Simulation summary

rev-vdW-DF2 predicts that ZrSSe (S/Zr/Se, bottom to top) atop monolayer HfSe2, AbC AcB stacking (site letters run upward, cations lowercase and anions uppercase, layers constrained to equal in-plane lattice constants) (remark: not checked against measurements) has an electrostatic potential step (vacuum above minus below) of -9.7 mV, an interlayer shear mode of rigid layers of 12.8 cm-1 and an interlayer breathing mode of rigid layers of 30.7 cm-1.
HSE06 gives the complex formed by a cadmium substitutional on gallium and an oxygen substitutional on phosphorus in zinc blende GaP (energetically preferred configuration in each charge state) (remark: not checked against measurements) a lowest principal value of the elastic dipole (positive if it expands the crystal) (charge -2, Fermi level at the valence band top) of -7.8 eV, a middle principal value of the elastic dipole (positive if it expands the crystal) (charge -2, Fermi level at the valence band top) of -5.3 eV and a highest principal value of the elastic dipole (positive if it expands the crystal) (charge -2, Fermi level at the valence band top) of 5.8 eV.
r²SCAN+rVV10 predicts that the ligand transfer Cl* + H(Me2amd) → Me2amd* + HCl (Me2amd = N,N'-dimethylacetamidinate), which hands Me2amd to a top Hf atom (originally bonded to 4 O and 3 Cl) on chlorinated monoclinic HfO2(-111) surface at a Cl coverage of 9.2 nm⁻² (1.31 nm^2 surface supercell) (remark: not checked against measurements; includes the strain of a crowded layer) has an adsorption energy before reaction (negative if bound) of -0.48 eV and a reaction energy (from the separated reactants to the separated products, in the surface's lowest form found) of 1.02 eV.
r²SCAN ΔSCF predicts that a Ti atom (bonded to 4 N at 2.08 to 2.12 Å; 2.1 Å from the defect's centre; 2.1 Å into the electrode from the electrode's other outer plane) at an N vacancy (4.2 Å into the electrode from the electrode's outer plane) in a stack of TiN(001)/a-SiO2/TiN(001) stack with 1.7 extra O atoms per nm² (remark: atoms' shifts narrowly missed their lab check; one small model of the interface) has a core-level Ti 2p binding-energy shift (relative to the same atom without the defect) of -0.43 eV.
r2SCAN predicts that a Ga atom (bonded to 5 O; 3.46 Å from the defect) at an O vacancy holding one H (charge -1; as H on metal; the missing O was bonded to 1 In and 2 Ga; nearest metals Ga at 1.6 Å, Ga at 2.0 Å, In at 2.2 Å, Ga at 3.3 Å and Ga at 3.3 Å) in amorphous In-Ga mixed oxide with a molar In-to-Ga ratio of 1:5 (remark: not checked against measurements; a learned potential made the glass; metals trap two of the electrons, and in HSE06 such forms are almost never as stable as charge +1; without the cell's charged background, about 0.2 eV higher per unit of positive charge; with the core hole its sign may differ) has an initial-state Ga 1s binding-energy shift (relative to its element's mean in the defect-free film) of 0.26 eV and an initial-state Ga 1s binding-energy shift (relative to the same atom without the defect) of 0.05 eV.
rev-vdW-DF2 on r²SCAN+rVV10 geometries predicts that Cl/graphene (single atom, free-standing sheet, C₆-ring vacancy with its 6 edge atoms replaced by N) (remark: r2SCAN+rVV10 missed the one such barrier measured; partly strain, at r2SCAN+rVV10's lattice constant) has an energy relative to an adatom on the pristine sheet (at the transition state for passing through) of 0.94 eV.
r²SCAN on r²SCAN+rVV10 geometries predicts that a surface Si atom (bonded to 3 C, and to In of the adsorbate; level with the adsorbate-free surface's top heavy atom) beside reacted InMe3 (split into CH3In (on C and Si), CH3 (on Si) and CH3 (on C)) on bare 4H-SiC(11-20) (coverage 0.93 per nm²) (remark: other products may be lower) has a Bader charge of Si (ground state) of 2.09 e and a Bader charge of Si (with the core hole, counting its charge) of 1.15 e.
rev-vdW-DF2 gives the reaction Rh(CH2CHCH2)(CO)2* → Rh(CH2CHCH2)(CO)* + CO* on Si-terminated MnP-type RhSi(011) (axes b < a < c) precovered with 7.6 Cl per nm² (cell cross-section 1.58 nm^2) (remark: the layer rearranges into a higher form than its reference, and a lower one may exist) a Rh-C distance in the transition state (breaking bond) of 2.58 Å, a magnitude of the transition state's imaginary frequency (rigid slab) of 94 cm-1, a net Bader charge on the adsorbate in the transition state of -0.63 e and a zero-point correction to the forward barrier of -0.05 eV.